Computed values

With LDA, we obtain for a two-dimensional (2D) nanosheet of WMoS4 (+1% biaxial strain in its plane) an EA of 4.35 eV.
With GGA-PBEsol, we obtain for a two-dimensional (2D) nanosheet of BiSBr an EA of 5.05 eV.
Calculations on a two-dimensional (2D) nanosheet of AlAs with LDA yield an EA of 3.98 eV.
Calculations on a two-dimensional (2D) nanosheet of BN (+3% biaxial strain in its plane) with GGA-PBEsol yield an EA of 1.58 eV.
Calculations on a sheet of SnMgO2 (-1% biaxial strain in its plane) with GGA-PBE yield an EA of 2.86 eV.
With HSE, we obtain for a two-dimensional (2D) nanosheet of ZrSeTe (remark: doubtful) an EA of 5.01 eV.
Calculations on a two-dimensional (2D) nanosheet of W3S4Se2 (+4.5% biaxial strain in its plane) with PW91 (remark: doubtful) yield an EA of 4.17 eV.
Calculations on a sheet of Bi2SSe2 with GGA-PBEsol yield an EA of 5.11 eV.
Calculations on a sheet of BiSbTe3 (-3% biaxial strain in its plane) with r2SCAN+D4 (remark: doubtful) yield an EA of 3.71 eV.
With r2SCAN+D3(BJ), we obtain for a two-dimensional (2D) nanosheet of Bi4Te3Se3 an EA of 4.72 eV.
With GGA-PBEsol, we obtain for a sheet of HfPtSSe3 (remark: doubtful) an EA of 4.90 eV.
Calculations on a two-dimensional (2D) nanosheet of AgP2BiSe6 (-1.5% biaxial strain in its plane) with GGA-PBE (remark: doubtful) yield an EA of 4.17 eV.
With RPBE, we obtain for a sheet of HfPtS4 an EA of 5.17 eV.
With HSE06@PBE, we obtain for a sheet of SnGe3Se4 (+0.8% biaxial strain in its plane) (remark: doubtful) an EA of 3.13 eV.
Calculations on a two-dimensional (2D) nanosheet of PtSe2 with GGA-PBEsol yield an EA of 4.37 eV.
Calculations on a sheet of GeSe (+0.8% biaxial strain in its plane) with HSE06@PBE yield an EA of 3.21 eV.
Calculations on a sheet of BiSbSe3 with LDA (remark: doubtful) yield an EA of 5.24 eV.
With GGA-PBE, we obtain for a two-dimensional (2D) nanosheet of GeS (-3% biaxial strain in its plane) an EA of 3.45 eV.
Calculations on a two-dimensional (2D) nanosheet of Ge2PBr with HSE yield an EA of 4.12 eV.
With GGA-PBE, we obtain for a two-dimensional (2D) nanosheet of HfZrS4 (+3% biaxial strain in its plane) an EA of 5.10 eV.
With PW91, we obtain for a sheet of W3MoS7Te (+1.2% biaxial strain in its plane) (remark: doubtful) an EA of 3.95 eV.
Calculations on a sheet of Sc2SeTe2 (+2.4% uniaxial strain in its plane, at right angles to a shortest lattice vector, other dimensions held) with HSE yield an EA of 4.36 eV.
With LDA, we obtain for a two-dimensional (2D) nanosheet of MgB2H8 an EA of 3.24 eV.
Calculations on a two-dimensional (2D) nanosheet of Bi2Al2As3Br3 with r²SCAN (remark: doubtful) yield an EA of 4.10 eV.
With GGA-PBEsol, we obtain for a sheet of GeAsSe (+2% biaxial strain in its plane) an EA of 3.96 eV.
With GGA-PBE, we obtain for a sheet of Tl2ClI (remark: doubtful) an EA of 2.83 eV.
With GGA-PBE, we obtain for a sheet of GdLuBr6 an EA of 5.20 eV.
With GGA-PBE, we obtain for a two-dimensional (2D) nanosheet of Si3C5 (+1.6% biaxial strain in its plane) (remark: doubtful) an EA of 4.06 eV.
Calculations on a two-dimensional (2D) nanosheet of Sb2SeTe2 (+1.5% biaxial strain in its plane) with r²SCAN (remark: doubtful) yield an EA of 4.77 eV.
With revTPSS, we obtain for a sheet of InS (+2.4% biaxial strain in its plane) an EA of 4.65 eV.
With GGA-PBE, we obtain for a two-dimensional (2D) nanosheet of PbO (+1.5% uniaxial strain in its plane, at right angles to a shortest lattice vector) an EA of 2.05 eV.
With HSE06@PBE, we obtain for a two-dimensional (2D) nanosheet of Tl2O an EA of 3.84 eV.